Computed values

Ni3Fe (Cm), neutral C interstitial, 32-atom cell
functional: DFT-PBEsol
D(E) averaged from about 0.4 eV below to about 0.4 eV above E_F: 1.060 states/eV per atom
degree of spin polarisation around E_F: -54.81 %
total magnetic moment per cell: 33.69 Bohr magnetons
maximum site-projected spin moment: 2.659 Bohr magnetons

Mg8Bi (I4/mmm), neutral Bi vacancy, 72-atom cell
functional: DFT-PBEsol
D(E) averaged from about 0.4 eV below to about 0.4 eV above E_F: 0.414 states/eV per atom

6H-BaRuO3, substitutional selenium on the oxygen site (site 2 of 2), 1 in 18
functional: DFT-r2SCAN
D(E) averaged from about 0.4 eV below to about 0.4 eV above E_F: 0.689 states/eV per atom

Au3Cu2Ge (P4/mmm), substitutional lead on the germanium site, 1 in 4
functional: AM05
D(E) averaged from about 0.4 eV below to about 0.4 eV above E_F: 0.317 states/eV per atom